Calculated properties

HfO₂:(Ga,V) in the polar Pca2₁ phase, on 9.38% and 9.38% of cation sites respectively, unstressed, one Hf₂₆Ga₃V₃O₆₄ special quasi-random structure, single-domain, long axis labelled 1, positive 3 along the polarization relative to the fluorite parent phase | GGA-PBEsol (remark: not checked against measurements; functionals disagree widely) | d33,f (clamped film, along c): -4.16 pm/V
HfO₂:(Al,W) in the polar Pca2₁ phase, on 6.25% and 3.12% of cation sites respectively, unstressed, one Hf₂₉Al₂WO₆₄ special quasi-random structure, single-domain, long axis labelled 1, positive 3 along the polarization relative to the fluorite parent phase | HSE (remark: not checked against measurements) | d33,f (clamped film, along c): -5.45 pm/V
polar orthorhombic (Pca21) HfO2 with Be on 3.12% of the cation sites and compensating vacancies on 1.56% of the O sites, (111) film at -2% biaxial strain, one quasi-random Hf31BeO63 cell, single domain, axis 1 the long one and 3 along the polarization as counted from fluorite | r2SCAN+rVV10 (remark: not checked against measurements) | d33,f along the film normal: -2.39 pm/V
ZrO₂:(Ge,Sn) in the polar Pca2₁ phase, on 6.25% and 6.25% of cation sites respectively, unstressed, one Zr₂₈Ge₂Sn₂O₆₄ special quasi-random structure, single-domain, long axis labelled 1, positive 3 along the polarization relative to the fluorite parent phase | HSE (remark: not checked against measurements; the polar phase is strongly distorted) | d33,f (clamped film, along c): -21.33 pm/V